Calculated properties

With r2SCAN meta-GGA, we obtain for the recoil ejection of Cl from the surface of germanium (100) (clean p(2×2) asymmetric-dimer starting surface, HCl uptake 1.6 nm⁻²) (outermost Cl atom with 1 Cl-Ge bond to the surface, recoil along the outward surface normal, 1.28 nm² cell, 0 K) (remark: Bader's method divides the host's own bonds unreliably) a mean Bader charge ⟨q_Ge⟩ of its bonding partners before the recoil of 0.45 e.